[r2SCAN] Mg₁₁ScB₄N₁₂ (Cm), two dopants in close proximity: shortest distance between the two Sc atoms = 3.057 Å
[SevenNet-0 (machine-learned potential)] CaAu5Ga2 (Immm): volume = 20.2 Å³/atom
[vdW-DF2] Cd₄HgS₃Se₂(010) (R3m), slab thickness = 4.2 Å: ionization energy = 5.82 eV
[HSE06] Rb₂LiCrBr₆(101̄0) (P3̄m1), slab thickness = 18.9 Å: surface energy = 0.08 J/m2
[HSE06] In4P2AsSb (I-4), Ge substituting for As, 1 in 5: calculated widest gap near the Fermi level = 0.626 eV, calculated gap between filled and empty levels = 0.000 eV
[LDA] tolbachite (CuCl2) (C2/m), sheet, 1 layer: electron affinity = 6.47 eV
[PBEsol] Sr₂BiSbO₄BrCl (Pm): hole mass (harmonic mean over directions) = 1.423 m_e, energy of mixing from Sr2Sb2O4BrCl and Sr2Bi2O4BrCl in the Pm structure = -1.153 meV/atom
[HSE06] vanadium monoboride(001) (Pnma), slab thickness = 6.4 Å: density of states within about 0.2 eV of the Fermi level = 0.435 states/eV per atom
[SevenNet-l3i5 (machine-learned potential)] Mg₂ZnO₃ (P4/nmm): energy of formation = -2.23 eV/atom
[r2SCAN] La2Mn3RhP4 (P-4m2), V substituting for Mn (site 3 of 3), 1 in 9: lattice constant a = 3.946 Å, lattice constant c = 10.70 Å, change in volume per atom = 0.649 %
[HSE06] Nb₂Ti₃C₅ (C2/m), neutral niobium on the titanium site (site 1 of 2), 30-atom host supercell: density of states within about 0.4 eV of the Fermi level = 0.240 states/eV per atom
[AM05] MgYPd₂ (P4/mmm), neutral yttrium vacancy, 32-atom host supercell: density of states within about 0.4 eV of the Fermi level = 0.444 states/eV per atom